{"compound": "hexagonal Ta₃TiN₆", "space_group": "P6₃/mcm, #193", "method": "DFT (r2SCAN)", "formation energy per atom [eV atom⁻¹]": -0.97}
{"compound": "AlO(NO3)", "space_group": "P21/c", "method": "r2SCAN+rVV10", "formation energy per atom [eV atom⁻¹]": -1.53}
{"compound": "FeAl2B2", "space_group": "P4/mbm", "method": "DFT-PBEsol", "formation energy per atom [eV atom⁻¹]": -0.23}
{"compound": "monoclinic WTiO₄", "space_group": "P2₁/c, #14", "method": "DFT (r2SCAN)", "formation energy per atom [eV atom⁻¹]": -2.69}